Zn3MgSe3Te [P3m1], +1% (11-20) biaxial strain, out-of-plane dimension fixed; HSE06; computed band gap: 1.4 eV
CaAgKSeS [P-1]; r²SCAN; volume: 30 Å³/atom